First-principles data

crystal & symmetry & case & expt. & functional & remark & result \\
\hline
tetragonal ordered Mg0.25Zn0.75O & P-4m2 & +3% biaxial strain in the (001) plane & - & DFT (PBEsol) & without LO-TO splitting & highest zone-center phonon frequency 563 cm⁻¹ \\
tetragonal InZrHf & P4/nmm & -2.4% biaxial strain in the (110) plane & - & DFT (PBEsol) & - & density of states within about 0.2 eV of the Fermi level 0.874 states/eV per atom; energy relative to the unstrained cell 20.10 meV/atom; mean in-plane stress, positive in tension -6.367 GPa \\
Pd2RhAl & P4/mmm & - & - & optB86b-vdW & - & volume 14.3 Å³ per atom \\
tetragonal Zn3LaMg4 & P4/mmm & - & - & DFT (PBEsol) & without LO-TO splitting & highest zone-center phonon frequency 263 cm⁻¹ \\
orthorhombic Ba4AsCl5 & Immm & - & - & DFT (PBEsol) & - & volume 35.1 Å³ per atom \\
orthorhombic Ta2O5 (tantalum pentoxide) & Cmmm & at 1.5 GPa & Ta2O5 (phase not stated) at ambient pressure: refractive index 2.24 (single crystal, at 514.5 nm) & HSE06+BSE & - & binding energy of the lowest direct exciton 0.505 eV; refractive index at 589 nm with excitons 2.369 \\
tetragonal CdPb4S3Se2 & I4mm & - & - & HISS & - & calculated smallest direct gap 1.240 eV \\
Mg3CdTeS3 & R3m & +1% uniaxial strain along [11-20] & - & HSE06 hybrid DFT & - & calculated smallest direct gap 2.542 eV \\